Simulation summary

1. Si vacancy with added H near the interface of HfO2/SiO2 on Si0.75Ge0.25(001) strained to Si, 3.1 Å into the Si0.75Ge0.25 from interface 1, the upper (001) face of Si0.75Ge0.25 against SiO2: DFT-r2SCAN (remark: one site in one model; one charge is only metastable; the same calculation in HSE06 missed its lab check) Et − Ev (+1/0), Si₀.₇₅Ge₀.₂₅ -0.28 eV, Et − Ev (-1/-2), Si₀.₇₅Ge₀.₂₅ 0.73 eV
2. a-InGaZnO₄ model prepared by cooling at 3 K/ps, O atom (neighbours Ga at 1.90 Å (which has 4 O), Ga at 2.03 Å (5 O), In at 2.11 Å (4 O)), defect-free, quenched sample 1, 1 eV broadening, energy scale calibrated to ZnO's measured peak: LAK with a full core hole on r2SCAN geometries (remark: not checked against measurements; a learned potential made the glass) X-ray absorption cross-section σ at O K-edge peak 1 of 3 0.95 Mb, cross section at the 2nd of 3 maxima in the O K-edge NEXAFS 1.10 Mb, photoabsorption cross-section σ at the 3rd of 3 O K-edge peaks 0.69 Mb